First-principles data

Formula	Case	Theory	Remark	Result
gas-phase reaction BH2(NHMe) → BH + MeNH2	-	CCSD(T)//PBE0-D3(BJ)	not checked against measurements	298 K reaction enthalpy 487.3 kJ/mol
the gas-phase reaction ZnBr2 + NH3 → ZnBr(NH2) + HBr	-	ωB97M(2)//PBE0-D3(BJ)	not checked against measurements	298 K reaction enthalpy 119.6 kJ/mol
gas-phase reaction cyclo[C(CH2CH3)(SiI3)CHCHCHCH] → cyclo[CHCHCHCHCI(CH2CH3)] + SiI2	-	r2SCAN-D4//PBE0-D3(BJ)	not checked against measurements	ΔHr(T = 298 K) 276.1 kJ/mol
gas-phase reaction between SiH3N(CH3)2 and OH yielding SiH2N(CH3)2 and H2O by abstraction	-	CCSD(T)//ωB97X-D3(BJ)	-	ΔHr(T = 298 K) -121.3 kJ/mol
gas-phase reaction AlH(CH3)Cl → Al(CH3) + HCl	-	r2SCAN+rVV10//PBE0-D3(BJ)	the same calculation in ωB97M-V missed its lab check	ΔHr(T = 298 K) 293.8 kJ/mol
gas-phase reaction GaMe2Et → GaHMe2 + C2H4	-	PBE0-D3(BJ)	not checked against measurements	298 K reaction enthalpy 124.3 kJ/mol; molar reaction entropy Δ_rS_m at 298 K and 1 bar 139 J/(mol K)
gas-phase reaction GeH3(OtBu) → GeH2 + tBuOH	-	CCSD(T)//PBE0-D3(BJ)	not checked against measurements	298 K reaction enthalpy 166.4 kJ/mol
gas-phase reaction Al(CH3CH(CH3)O)(CH3)2 + cyclo[OSiH2OSiH2OSiH2] → Al(OSiH2OSiH2OSiH2CH3)(CH3CH(CH3)O)(CH3)	second reactant: a molecular model of a siloxane ring of three Si; surface modeled: silica	PBE0-D3(BJ)//ωB97X-D3(BJ)	not checked against measurements; the new group bends back onto the metal, which a surface may not allow	ΔHr(T = 298 K) -132.2 kJ/mol
the gas-phase ligand exchange Ir(acac)(CO)2 + SiH3N(CH3)2 → Ir(N(CH3)2)(CO)2 + SiH3OC(CH3)(CHC(CH3)(O))	acac: acetylacetonate	ωB97M-V//ωB97X-D3(BJ)	not checked against measurements	ΔHr(T = 298 K) 133.0 kJ/mol; Gibbs free energy of reaction at 100 °C and 1 bar 128.6 kJ/mol; Gibbs free energy of reaction at 200 °C and 1 bar 127.6 kJ/mol; Gibbs free energy of reaction at 300 °C and 1 bar 126.6 kJ/mol; Gibbs free energy of reaction at 400 °C and 1 bar 125.7 kJ/mol
gas-phase reaction Al(N(CH3)2)2(iPr-amd) → Al(CH3CH(CH3)NC(CH3)NCHCH3)(N(CH3)2)2 + CH3	iPr-amd: N,N'-diisopropylacetamidinate	ωB97M(2)//PBE0-D3(BJ)	not checked against measurements	ΔHr(T = 298 K) 332.8 kJ/mol
gas-phase abstraction from B(CH3)3 by atomic hydrogen to form B(CH2)(CH3)2 and H2	-	r2SCAN-D4//ωB97X-D3(BJ)	-	ΔHr(T = 298 K) -42.7 kJ/mol
the gas-phase reaction AlCl3 + NH3 → AlCl2(NH2) + HCl	-	CCSD(T)//PBE0-D3(BJ)	not checked against measurements	298 K reaction enthalpy 49.7 kJ/mol
ligand-exchange pathway from TaCl5 + AlH(CH3)2 to TaHCl4 + Al(CH3)2Cl in the gas phase	-	ωB97M-V//ωB97X-D3(BJ)	not checked against measurements	ΔHr(T = 298 K) -56.1 kJ/mol; Gibbs free energy of reaction at 100 °C and 1 bar -61.7 kJ/mol; Gibbs free energy of reaction at 200 °C and 1 bar -63.3 kJ/mol; Gibbs free energy of reaction at 300 °C and 1 bar -64.8 kJ/mol; Gibbs free energy of reaction at 400 °C and 1 bar -66.4 kJ/mol
the gas-phase silylation VOCl3 + Si2H6 → VO(SiH3)Cl2 + SiH3Cl	-	r2SCAN-D4//ωB97X-D3(BJ)	not checked against measurements; a species has a lower, rearranged form	ΔHr(T = 298 K) 39.6 kJ/mol
ligand-exchange pathway from TiBr4 + Al(CH3)3 to Ti(CH3)Br3 + Al(CH3)2Br in the gas phase	-	PW6B95-D3(BJ)//ωB97X-D3(BJ)	not checked against measurements	ΔHr(T = 298 K) -11.1 kJ/mol
ligand-exchange pathway from NbI5 + Al(CH3)3 to Nb(CH3)I4 + Al(CH3)2I in the gas phase	-	r2SCAN-D4//ωB97X-D3(BJ)	not checked against measurements	ΔHr(T = 298 K) -32.4 kJ/mol